We ran scalar-relativistic PBE0 on an isolated pair of neutral He and O atoms (lowest electronic state found, relative to the separate atoms) (remark: not checked against measurements) and found that its interaction energy (1.2 Å apart) is 2.489 eV, its interaction energy (1.3 Å apart) is 2.210 eV, its interaction energy (1.4 Å apart) is 1.499 eV, its interaction energy (1.5 Å apart) is 1.010 eV, its interaction energy (1.6 Å apart) is 0.675 eV and its interaction energy (1.8 Å apart) is 0.293 eV.

We ran PBE0-D3(BJ)//ωB97X-D3(BJ) on the gas-phase dissociative ionization e⁻ + SiF(NHMe) → SiF + NHMe⁺ (rearranged) + 2 e⁻ (remark: not checked against measurements) and found that its thermochemical threshold energy at 0 K is 10.35 eV.

We ran r²SCAN+rVV10 on polar orthorhombic (Pca21) HfO2 with Sr on 3.12% of the cation sites and compensating vacancies on 1.56% of the O sites ((111) film, +1% epitaxial strain, one Hf31SrO63 SQS supercell) and found that its volume per cation site is 33.75 Å³, its mean polar displacement of the anions from their fluorite sites is 0.272 Å and its mean in-plane stress (positive if tensile) is 3.6 GPa.

We ran ωB97M-V//ωB97X-D3(BJ) on the gas-phase dissociation n-C3F7 → C3F6 + F (parent molecule: heptafluoropropyl radical) (remark: not checked against measurements) and found that its bond dissociation energy at 0 K is 2.51 eV.

We ran HISS on oxygen vacancy occupied by two hydrogen atoms in low-density amorphous InGaZnO4 (5.53 g/cm³) (remark: a learned potential made the glass; not checked against measurements) and found that its standard deviation over sites of the transition level (+2/0) is 0.16 eV and its standard deviation over sites of the transition level (+2/0, after any downhill hop at each charge) is 0.16 eV.

We ran PW6B95-D3(BJ)//ωB97X-D3(BJ) on the gas-phase ligand exchange Ti(N(CH3)2)4 + Al(CH3)3 → Ti(N(CH3)2)3(CH3) + Al(N(CH3)2)(CH3)2 (remark: not checked against measurements) and found that its reaction enthalpy at 298 K is 3.7 kJ/mol.

We ran r²SCAN ΔSCF on As on Si's site next to interstitial F in diamond cubic Si [Fd-3m] (charge 0, atom: F with 1 Si at 1.78 Å, part of the defect) (remark: such values missed their lab check, which had only other elements; one k-point can split like atoms by about 0.3 eV) and found that its core-level F 1s binding-energy shift (relative to interstitial F at charge +1) is -3.65 eV, its initial-state part of the F 1s shift (relative to interstitial F at charge +1) is -3.11 eV and its final-state (screening) part of the F 1s shift (relative to interstitial F at charge +1) is -0.54 eV.

We ran r²SCAN on r²SCAN+rVV10 geometries on a surface Co atom (bonded to 7 Si, and to In of the adsorbate; 0.6 Å below the adsorbate-free surface's top heavy atom) beside reacted InCl3 (split into Cl2In (on Co and Si) and Cl (on Co and Si)) on bare CoSi2(111), ending in a Si-Co-Si trilayer (coverage 0.91 per nm²) (remark: other products may be lower) and found that its Bader charge of Co (ground state) is -1.07 e and its Bader charge of Co (with the core hole, counting its charge) is -0.77 e.

When a Si dangling bond (backed by three Si, a centre of the Pb family) near the interface of Si2N2O on a Si(001) substrate (at a depth of 0.9 Å in the Si from interface 1) is calculated with TASK (remark: one site in one model; one charge is only metastable; the same calculation in HSE06 failed its lab check), the transition level above valence band of Si (+1/0) is -0.10 eV.

We ran r²SCAN on HSE06 geometries on W on Hf's site in monoclinic HfO2 [P21/c] (charge -2, spin 1, about C1 symmetry, nucleus: O with 3 Hf at 2.14 to 2.20 Å and 1 W at 2.36 Å, 2.36 Å from the atom with the most spin) (remark: this charge is never the stable one; in a test radical the isotropic part was over 25% off the all-electron value) and found that its isotropic ¹⁷O hyperfine coupling a is -10.5 MHz and its axial ¹⁷O hyperfine coupling b (A∥ = a + 2b) is -1.54 MHz.

When gaseous GaCl(OMe)⁺ (cation of: chloro(methoxo)gallium) is calculated with ωB97M-V//ωB97X-D3(BJ), the ground-state spin multiplicity is 1.

When an O atom (neighbours Zn at 2.06 Å (which has 4 O), In at 2.14 Å (6 O), In at 2.15 Å (6 O), In at 2.20 Å (5 O)) in amorphous In-Ga-Zn-O (In:Ga:Zn = 4:2:3) (defect-free quenched configuration #1, spectral broadening 1 eV, measured ZnO peak used as the energy calibration standard) is calculated with r²SCAN with half a core hole (remark: such values missed their lab check; a learned potential made the glass), the onset of the O K-edge absorption (where the cross-section reaches 0.25 Mb) is 531.44 eV, the centroid of the O K-edge absorption (over 528 to 548 eV) is 538.61 eV, the peak energy of the O K-edge absorption (1st of 5 peaks) is 533.4 eV, the peak energy of the O K-edge absorption (2nd of 5 peaks) is 536.0 eV, the peak energy of the O K-edge absorption (3rd of 5 peaks) is 538.2 eV and the peak energy of the O K-edge absorption (4th of 5 peaks) is 540.8 eV.

When NO on a (2×2)-O overlayer at fcc hollows on Ir(111), θ_O = 1/4 ML (molecular adsorption, coverage 0.98 nm⁻²) is calculated with r²SCAN+rVV10, the deformation energy of the surface is 0.39 eV, the deformation energy of the adsorbate is 0.00 eV, the interaction energy of the deformed adsorbate and surface is -2.64 eV, the nonlocal dispersion term of the adsorption energy is -0.18 eV, the zero-point energy change on adsorption is 0.09 eV and the highest harmonic wavenumber of the adsorbate is 1909 cm-1.

We ran ωB97M-V//ωB97X-D3(BJ) on the gas-phase dissociative electron attachment e⁻ + GeMe3(CH2Ph) → GeMe2(CH2Ph) + CH3⁻ (remark: not checked against measurements) and found that its thermochemical threshold energy at 0 K is 3.37 eV.

When the pre-reactive complex of MoO2I2 and H2O in their gas-phase addition to form MoO(OH)2I2 (singlet spin state) is calculated with ωB97M-V//ωB97X-D3(BJ) (remark: not checked against measurements), the enthalpy at 298 K relative to the separated reactants is -35.4 kJ/mol.

When CaHfO3 with the perovskite structure (P21/c film in (111) orientation, strained 0% along both in-plane directions) is calculated with r²SCAN+rVV10 (remark: not checked against measurements), the effective coordination number of Hf is 6, the largest displacement of Hf from its ideal site is 0.00 Å and the largest displacement of O from its ideal site is 0.63 Å.